DFT results

Crystal, Space group, System, Method, Remark, Result
NbAu2, "P6/mmm, #191", "substitutional Al on the Nb site (Al_{Nb}), on 1 of 9 sublattice sites", HSE06, doubtful: it includes the strain energy of another functional's geometry, energy of substitution 0.70 eV
magnesium acetylide, "P4_2/mnm, #136", "substitutional As on the Mg site (As_{Mg}), on 1 of 16 sublattice sites", PBEsol, -, total magnetization of the cell 1 Bohr magnetons; largest single-site spin moment (m_max) 0.295 Bohr magnetons